Simulation summary

Calculations on a surface W atom (bonded to H and 10 W, and to Ge of the adsorbate; level with the adsorbate-free surface's top heavy atom; one of 3 alike) beside reacted GeH4 (split into GeH (on W) and 3 × H (on W)) on adsorbate-free W(110) (adsorbed at an areal density of 0.88/nm²) with r²SCAN ΔSCF on r²SCAN+rVV10 geometries (remark: its lab check passed, but had no case like this; other products may be lower) yield a binding energy of the W 4f7/2 photoemission line (zero at the Fermi level, calibrated using one measured line) of 31.17 eV, a ΔBE(W 4f7/2) vs. the substrate peak of -0.22 eV, an initial-state contribution to the W 4f7/2 core-level shift relative to the substrate peak of -0.10 eV and a W 4f7/2 XPS shift due to final-state effects, measured from the substrate's own peak of -0.12 eV.